Simulation summary

| crystal | space group | measured | method | result |
|---|---|---|---|---|
| Sr$_{16}$Bi$_{7}$PdPtSc$_{7}$O$_{48}$ | P-1, No. 2 | - | DFT (r2SCAN) | ρ 6.47 g/cm^3; formation energy with respect to competing phases 7 meV atom⁻¹; atomization energy per atom 5.28 eV atom⁻¹ |
| Si$_{8}$Sb$_{3}$As$_{8}$ | P-3, No. 147 | - | r2SCAN+D4 | ρ 4.01 g/cm^3; formation energy with respect to competing phases 34 meV atom⁻¹ |
| Tl2HfO3 | P-3 | - | r2SCAN+rVV10 | ρ 9.49 g/cm^3; formation energy with respect to competing phases 31 meV atom⁻¹; atomization energy per atom 5.56 eV atom⁻¹ |
| K$_{2}$FeGeSi$_{2}$O$_{9}$ | P-1, No. 2 | - | r2SCAN+U | ρ 3.53 g/cm^3; formation energy with respect to competing phases 68 meV atom⁻¹ |
| Ta$_{3}$Zn | P4/nmm, No. 129 | - | DFT (r2SCAN) | ρ 14.67 g/cm^3; formation energy with respect to competing phases 144 meV atom⁻¹; atomization energy per atom 6.27 eV atom⁻¹; density of states at the Fermi energy 0.61 per eV per atom |
| radium nitrate | Pa-3, No. 205 | - | r2SCAN+rVV10 | ρ 4.11 g/cm^3; formation energy with respect to competing phases -371 meV atom⁻¹; atomization energy per atom 4.36 eV atom⁻¹ |
| GaAlTe$_{2}$ | P6$_{3}$mc, No. 186 | - | r2SCAN+rVV10 | ρ 4.74 g/cm^3; formation energy with respect to competing phases 1 meV atom⁻¹; atomization energy per atom 3.38 eV atom⁻¹ |
| NaSr$_{2}$Co$_{8}$Be$_{3}$Si$_{5}$ | P4/mmm, No. 123 | - | DFT (r2SCAN) | ρ 4.92 g/cm^3; atomization energy per atom 4.51 eV atom⁻¹; density of states at the Fermi energy 0.277 per eV per atom |
| Sr$_{21}$Gd$_{2}$O$_{24}$ | P2/m, No. 10 | - | DFT (r2SCAN) | ρ 5.20 g/cm^3; formation energy with respect to competing phases 19 meV atom⁻¹; atomization energy per atom 5.46 eV atom⁻¹ |
| TiNi$_{2}$Hg | Pmma, No. 51 | - | DFT (r2SCAN) | ρ 10.76 g/cm^3; formation energy with respect to competing phases 178 meV atom⁻¹; atomization energy per atom 3.77 eV atom⁻¹; density of states at the Fermi energy 0.36 per eV per atom |
| Gd$_{7}$TiV$_{7}$SiO$_{32}$ | Fmm2, No. 42 | - | hybrid DFT (HSE06) | ρ 5.33 g/cm^3; formation energy with respect to competing phases 46 meV atom⁻¹ |
| Y$_{5}$Ir$_{2}$O$_{12}$ | C2/m, No. 12 | - | DFT (r2SCAN) | ρ 6.74 g/cm^3; formation energy with respect to competing phases 9 meV atom⁻¹; atomization energy per atom 6.50 eV atom⁻¹ |
| Ca$_{15}$Sc(BO$_{3}$)(SeO$_{3}$)$_{15}$ | P1, No. 1 | - | r2SCANh | ρ 3.92 g/cm^3; formation energy with respect to competing phases 16 meV atom⁻¹ |
| elpasolite Rb$_{2}$NaFeF$_{6}$ | - | - | r2SCAN+U | ρ 4.01 g/cm^3; formation energy with respect to competing phases -48 meV atom⁻¹ |
| yttrium disilicate | C2/c, No. 15 | Y2Si2O7 (phase not stated): density 4.06 g/cm³ | r2SCAN+rVV10 | ρ 4.34 g/cm^3; formation energy with respect to competing phases 74 meV atom⁻¹; atomization energy per atom 6.96 eV atom⁻¹ |
| zinc tin phosphide | P-3m1, No. 164 | ZnSnP2 (chalcopyrite, I-42d): density 4.52 g/cm³ (298 K, X-ray) | DFT (PBEsol) | ρ 4.64 g/cm^3; formation energy with respect to competing phases 92 meV atom⁻¹; density of states at the Fermi energy 0.17 per eV per atom |
| Ag$_{4}$Bi$_{2}$O$_{5}$ | Pnna, No. 52 | - | DFT (r2SCAN) | ρ 8.48 g/cm^3; formation energy with respect to competing phases 6 meV atom⁻¹; atomization energy per atom 3.42 eV atom⁻¹ |
| K$_{2}$Ba$_{3}$Ag$_{18}$ | R-3m, No. 166 | - | r2SCAN+rVV10 | ρ 7.39 g/cm^3; formation energy with respect to competing phases 35 meV atom⁻¹; atomization energy per atom 2.93 eV atom⁻¹; density of states at the Fermi energy 0.40 per eV per atom |
| Ba$_{12}$MoSn$_{2}$SbP$_{12}$ | P1, No. 1 | - | r2SCAN+rVV10 | ρ 4.74 g/cm^3; formation energy with respect to competing phases 80 meV atom⁻¹; atomization energy per atom 4.10 eV atom⁻¹ |
| cubic iron germanide | - | - | DFT (r2SCAN) | ρ 8.10 g/cm^3; formation energy with respect to competing phases 164 meV atom⁻¹; atomization energy per atom 4.16 eV atom⁻¹; density of states at the Fermi energy 0.30 per eV per atom |
| SrPdO$_{3}$ | Pnma, No. 62 | - | DFT (r2SCAN) | ρ 6.50 g/cm^3; formation energy with respect to competing phases 44 meV atom⁻¹; atomization energy per atom 4.45 eV atom⁻¹ |
| GeTa$_{2}$O$_{6}$ | C2/c, No. 15 | - | r2SCAN+rVV10 | ρ 7.87 g/cm^3; formation energy with respect to competing phases 25 meV atom⁻¹; atomization energy per atom 6.93 eV atom⁻¹ |
| LaRu2Si2 | I4/mmm | - | DFT (r2SCAN) | ρ 7.39 g/cm^3; formation energy with respect to competing phases -106 meV atom⁻¹; atomization energy per atom 6.11 eV atom⁻¹; density of states at the Fermi energy 0.37 per eV per atom |
| RhPd$_{3}$ZnIn$_{3}$ | R-3m, No. 166 | - | DFT (r2SCAN) | ρ 10.53 g/cm^3; formation energy with respect to competing phases 42 meV atom⁻¹; atomization energy per atom 3.82 eV atom⁻¹; density of states at the Fermi energy 0.42 per eV per atom |